{"compound": "YAl3N4", "space_group": "Cm", "system": "Si on Y's site, an ordered alloy", "method": "HSE", "remark": "this method missed its lab check", "highest stable defect charge state [e]": 1, "lower end of the stable charge-state range [e]": 0.00}
{"compound": "Si", "space_group": "Fd-3m", "system": "nitrogen replacing silicon at the Shockley partial of 90° character, Burgers vector 1/6⟨112⟩, line along ⟨110⟩, glide plane (111), core structure: glide set, with the double-period reconstruction, one defect per 15.4 Å of line", "method": "r²SCAN", "remark": "not checked against measurements", "charge transition level ε(+1/0) at the dislocation core, relative to the bulk VBM [eV]": 0.12, "charge transition level ε(0/-1) at the dislocation core, relative to the bulk VBM [eV]": 0.47, "+1/0 charge-state transition energy in the bulk crystal, away from the dislocation, referenced to the bulk valence band edge [eV]": 0.14, "0/-1 charge-state transition energy in the bulk crystal, away from the dislocation, referenced to the bulk valence band edge [eV]": 0.68}
{"compound": "Ru(0001) (clean surface)", "system": "(cyclopentadienyl)tris(dimethylamido)hafnium adsorbed on a full inhibitor layer of ethanol (bound by EtOH → C2H5O* + ½ H2; 5.7 per nm²), less one molecule per cell,, 1.57 nm² supercell, gas pressure 10 Pa", "method": "transition-state theory on rev-vdW-DF2//r2SCAN+rVV10", "remark": "not checked against measurements; with estimated vibrations", "log10 θeq of the intact molecule at 250 °C, neglecting reactions": -10.4}
{"compound": "a free-standing (101) film of 8 cation layers cut from polar orthorhombic (Pca21) HfO2", "system": "polar axis c, 1×2 cell, with 3 × (OH⁻ added on the positive face and H⁺ added on the negative face) per 73 Å² cell", "method": "r2SCAN+rVV10", "remark": "not checked against measurements", "avg. cation Bader charge, cation layer no. 1 from positive polar face [e]": 2.62, "avg. cation Bader charge, cation layer no. 2 from positive polar face [e]": 2.65, "avg. cation Bader charge, cation layer no. 3 from positive polar face [e]": 2.66, "avg. cation Bader charge, cation layer no. 4 from positive polar face [e]": 2.66, "avg. cation Bader charge, cation layer no. 5 from positive polar face [e]": 2.66, "avg. cation Bader charge, cation layer no. 6 from positive polar face [e]": 2.66}
{"compound": "H3PO4 attack on cluster-modeled low-k organosilicate (SiF3-CH3) in water with Si-C bond rupture", "system": "with 3 extra explicit water molecules and 1 M etchant, via an associative route", "method": "r2SCAN-D4/SMD//B3LYP-D4", "remark": "this method missed its lab check; the change with temperature is unreliable", "log10 of the Eyring rate constant per bond (s⁻¹) at 80 °C and 1 M etchant": -9.6, "log10 of the Eyring rate constant per bond (s⁻¹) at 160 °C and 1 M etchant": -7.5}
{"compound": "hydroxylated m-ZrO2(-111) with 4.5 × 10¹⁴ bridging OH/cm²", "system": "reaction O-H* + MoO2Cl2 → O-MoO2Cl* + HCl at a full inhibitor layer of ethanol (bound by EtOH + OH* → C2H5O* + H2O; 4.5 per nm²), less one molecule per cell,, A = 1.33 nm² per cell", "method": "optB88-vdW//r2SCAN+rVV10", "remark": "not checked against measurements; the separated products may be too high", "reaction energy from the separated reactants to the separated products [eV]": -1.08}
{"compound": "h-BN", "system": "Zr replacing B (Zr(B))", "method": "HSE", "remark": "this method missed its lab check on levels", "emission FWHM at 300 K for hole capture in charge state 0 [eV]": 0.59}
{"compound": "the transition state of the gas-phase ligand exchange IrF6 + BCl3 → IrClF5 + BCl2F", "system": "quartet path, step 2 of 2", "method": "ωB97X-D3(BJ)", "B-F bond distance (bond that forms during the reaction) [Å]": 1.43, "Mayer bond order of the new B–F bond made by the reaction": 0.92}
{"compound": "the reaction NH3* + F* → NH2* + HF* on Al/Rh-terminated RhAl(110)", "method": "RPBE//rev-vdW-DF2", "remark": "a lower minimum lies just before the saddle", "Ea relative to separately adsorbed reactants [eV]": 1.18}
{"compound": "InGaZnO4 in a low-density amorphous state at 5.53 g/cm³", "system": "In atom (bonded to 4 O; to 5 O without the defect; 2.42 Å from the defect) at an O vacancy (charge 0; the missing O was bonded to 1 In, 2 Ga and 1 Zn; nearest metals Ga at 1.7 Å, Zn at 1.8 Å, In at 2.4 Å, Ga at 2.5 Å and Ga at 3.4 Å)", "method": "r²SCAN", "remark": "such values missed their lab check, which had only other elements; a learned potential made the glass", "indium-115 quadrupolar coupling C_Q [MHz]": -171, "ηQ": 0.74}
{"compound": "reaction HfHF(g) + e⁻ → HfF(g) + H⁻(g)", "method": "PBE0-D3(BJ)//ωB97X-D3(BJ)", "remark": "not checked against measurements", "0 K thermochemical threshold energy [eV]": 2.07}
{"compound": "HfF4 adsorbed on TiN(111), with a full layer of O in the places of the next N, and H on one O in three", "system": "coverage 1.08 per nm², intact", "method": "vdW-DF2", "remark": "not checked against measurements; an idealized termination", "binding energy to the surface (negative if bound) [eV]": -1.51}